Calculated properties

| compound | space group | case | functional | remark | result |
|---|---|---|---|---|---|
| HgS$_6$Te$_2$Zn$_7$ | #156 | - | PBEsol | - | formation energy -0.57 eV per atom |
| GaSn$_{11}$ | #8 | - | PBEsol | - | formation energy -0.02 eV per atom |
| In2AlN3 | C2/c | - | PBEsol | doubtful | hole mass (harmonic mean over directions) 0.756 m_e |
| AlBP$_2$ | #187 | - | PBE+D3(BJ) | - | volume 19.5 Å³ per atom |
| O$_6$Pb$_2$SnTi | #225 | [001] axis strained uniaxially by +2% | CHGNet 0.3.0 (machine-learned potential) | - | energy relative to the unstrained cell 2.528 meV/atom; uniaxial stress, positive in tension 3.248 GPa |
| MgSb$_2$ | #11 | - | r2SCAN | - | density of states within about 0.2 eV of the Fermi level 0.305 states/eV per atom |
| Ca$_2$O$_6$SnTi | #25 | pressure: 8 GPa | PBEsol | - | volume 11.9 Å³ per atom |
| HS | #92 | - | SevenNet-l3i5+D3(BJ) (machine-learned potential) | - | volume 15.2 Å³ per atom |